DFT results

According to r²SCAN+rVV10, the etch step (*Ge)(*GeH)GeF2 + HF(g) → (*GeH)GeF3 + *GeH (HF breaking the Ge-Ge back bond; once the site has reacted with 1 HF) on hydrogen-terminated germanium (110) with one Ge-H bond per top-layer atom (1.36 nm² slab model) has a zero-point energy correction to the barrier relative to the adsorbed reactant of -0.09 eV, a ΔE_ZPE of the transition state vs. separated reactants of -0.03 eV, a change in zero-point energy upon adsorption, before reaction of 0.07 eV and a zero-point term in the energy of reaction, referenced to the separated reactants of 0.01 eV.
According to HSE06 ΔSCF on r²SCAN+rVV10 geometries, a surface O atom (bonded to Hf, and to C of the adsorbate; accepting an H bond from O; 1.4 Å below the adsorbate-free surface's top heavy atom) beside reacted CF2 (turned into CHF2 (with H from the slab, on Hf and O)) on amorphous HfO2 surface with OH at an areal density of 6.7 nm⁻² (adsorbed at a surface density of 0.84 × 10¹⁴ per cm²) (remark: its lab check passed, but had no case like this; one small patch, and a learned potential made the glass; other products may be lower) has a BE(O 1s) relative to E_vac of the surface prior to adsorption (single-line experimental calibration) of 536.46 eV and an O 1s CLS relative to the substrate component of 2.11 eV.
At the r²SCAN on r²SCAN+rVV10 geometries level, a surface O atom (bonded to 2 Pt, and to Ru of the adsorbate; 0.3 Å above the adsorbate-free surface's top heavy atom) beside the adsorbed product of the step Ru(dmbd)(CO)3 → Ru(dmbd)(CO)2* + CO* (dmbd = 2,3-dimethylbutadiene) on Pt(111)-(2×2) with 0.25 ML of O in fcc sites (adsorbed at a surface density of 0.94 × 10¹⁴ per cm²) (remark: the program warned about the relaxation's electronic state; the product may have lower forms) shows an initial-state Bader charge of O (no core hole) of -0.78 e and an atoms-in-molecules (AIM) charge on O with the core vacancy present and its charge counted of -0.64 e.
At the DFT-r2SCAN level, an As dangling bond (backed by one As, one Ga and one In) with added OH near the interface of Al2O3 on As-terminated In0.5Ga0.5As(001) (1.3 Å inside In0.5Ga0.5As from interface 2, where its bottom As-terminated (001) surface meets Al2O3) (remark: one site in one model; shallow levels aren't counted; a lower structure may be missing; the passivant doesn't stay bonded at the defect; the defect moves or rebonds away from this site; its depth differs with its charge) shows a defect charge q stable over the whole In0.5Ga0.5As bandgap of -2 e.
At the optB88-vdW//rev-vdW-DF2 level, the elementary step SiH(CH3)3* → Si(CH3)3* + H* on CH3-covered Ir(111) with 7.8 preadsorbed CH3 per nm² (lateral cell area: 1.03 nm²) (remark: the same calculation in rev-vdW-DF2 missed its lab check on clean surfaces' barriers; the barrier may be too high, as the path starts above the reactants' lowest state; the layer rearranges into a higher form than its reference, and a lower one may exist; the clean surface's value is doubtful) shows a transition-state destabilisation relative to the clean surface, both energies referenced to the gas (positive = less stable) of 1.59 eV.
According to DFT-HSE06, the (Be_C + H_i) complex in cubic diamond (C) (lowest formation energy configuration for each q) has a P_min (q = 0), lowest principal value of the elastic dipole tensor Pij (P > 0 for expansion) of 8.9 eV, a middle principal value of the elastic dipole tensor Pij at q = 0 (positive = expands the crystal) of 21.8 eV and a highest principal component of the elastic dipole tensor, P_max (charge state 0, positive for expansion of the host) of 23.4 eV.
According to r²SCAN-D4//ωB97X-D3(BJ), the gas-phase reaction of Pt(CH2CHCH2)2 with N2H4 giving the oxidative-addition product Pt(CH2CHCH2)2(NH2)2 (remark: the same calculation in ωB97M-V missed its lab check on activation energies; spin-contaminated) has a H(TS) − H(separated reactants) at 298 K on the singlet (S = 0) surface of 173.3 kJ/mol.
At the DFT-r2SCAN level, a single H substituting for one O in amorphous In–Al oxide of composition In:Al = 2:1 (charge state q = -1, H with one Al neighbor at 1.98 Å, In neighbors at 2.12 and 2.15 Å and the closest O 2.46 Å away) (remark: a learned potential made the glass; this method's wavenumbers just missed their lab check) shows a top harmonic frequency among the H vibrations of 1115 1/cm and a QB(H) of -0.63 e.